Computed values

DFT (r2SCAN) gives LuCl3 in P6_3/mmc an atomic volume of 35 Å³ per atom.